Calculated properties

At the GGA-PBEsol level, Mg2Zn2STe3 (Cm, monoclinic) shows a calculated bandgap energy of 1.06 eV.
According to GGA-PBEsol, In2GaAlSbAs3 (Pmm2) (remark: doubtful: it includes the strain energy of another functional's geometry) has a ΔH_mix relative to In2GaAlSb4 (Pmm2) and In2GaAlAs4 (Pmm2) of 8.469 meV atom⁻¹.
At the MACE-MPA-0 (machine-learned potential) level, a neutral vacancy on the Nb sublattice (V_Nb) in NbO2 (niobium dioxide) (I41/a, tetragonal) (24-atom cell, O-rich) shows an energy of formation of -5.52 eV.
According to LDA, Cd substituting for Ga (Cd_Ga) (site 1 of 4) in Ga4Al2N3P3 (P3m1, trigonal) (1 in 12) (remark: doubtful) has a total spin magnetic moment of the cell of 0.037 μ_B and a maximum spin magnetic moment on a single atom of 0.005 μ_B.